At the r²SCAN+rVV10 level, ZnO-In$_2$O$_3$ glass (25.8 mol% In$_2$O$_3$, balance ZnO) (remark: a learned potential made the glass) shows a dens. of 6.164 g/cm^3, an elastic modulus of 99.6 GPa, a mean cation coordination number of 4.70, an average nearest-neighbor bond length of 2.064 Å and a formation energy per atom of -1.63 eV/atom.
According to r²SCAN+rVV10, Se$_{56}$As$_{35}$Ge$_9$ glass (remark: a learned potential made the glass) has a dens. of 4.351 g/cm^3, an elastic modulus of 15.2 GPa, a mean coordination number ⟨r⟩ of 2.54, an average nearest-neighbor bond length of 2.423 Å and a formation energy per atom of -0.0689 eV/atom.
According to r²SCAN+rVV10, HfO$_2$-TiO$_2$ glass (molar ratio 74:26) (remark: a learned potential made the glass) has a dens. of 8.187 g/cm^3, an elastic modulus of 142 GPa, a mean cation coordination number of 6.31, an average nearest-neighbor bond length of 2.070 Å and a formation energy per atom of -3.62 eV/atom.
At the r2SCAN level, Fe$_{67}$B$_{27}$Y$_6$ glass (remark: a learned potential made the glass) shows a dens. of 6.795 g/cm^3, a mean coordination number ⟨r⟩ of 11.7, an average nearest-neighbor bond length of 2.483 Å and a formation energy per atom of -0.0201 eV/atom.
According to r²SCAN+rVV10, ZnO-In$_2$O$_3$-Al$_2$O$_3$ glass (molar ratio 65.8:26.2:8.1) (remark: a learned potential made the glass) has a dens. of 5.801 g/cm^3, an elastic modulus of 101 GPa, a mean cation coordination number of 4.73, an average nearest-neighbor bond length of 2.042 Å and a formation energy per atom of -1.84 eV/atom.
According to r²SCAN+rVV10, Ta$_2$O$_5$-TeO$_2$ glass (molar ratio 23.5:76.5) (remark: a learned potential made the glass) has a dens. of 6.317 g/cm^3, an elastic modulus of 63.9 GPa, a mean cation coordination number of 4.68, an average nearest-neighbor bond length of 1.961 Å and a formation energy per atom of -1.90 eV/atom.
According to r2SCAN, Fe$_{73}$B$_{15}$Co$_{12}$ glass (remark: a learned potential made the glass) has a dens. of 7.555 g/cm^3, a mean coordination number ⟨r⟩ of 12.4, an average nearest-neighbor bond length of 2.496 Å and a formation energy per atom of 0.0432 eV/atom.
At the r²SCAN+rVV10 level, Se$_{59}$Te$_{24}$Ga$_{17}$ glass (remark: a learned potential made the glass) shows a dens. of 4.891 g/cm^3, an elastic modulus of 20.0 GPa, a mean coordination number ⟨r⟩ of 2.53, an average nearest-neighbor bond length of 2.503 Å and a formation energy per atom of -0.193 eV/atom.